DFT results

Formula	Symmetry	Case	Theory	Remark	Highest optical phonon frequency at Γ [cm-1]
hexagonal ordered Si0.5Sn0.5	P6_3mc, hexagonal	under biaxial strain of +2% in the (0001) plane	GFN1-xTB (tight binding)	without LO-TO splitting	344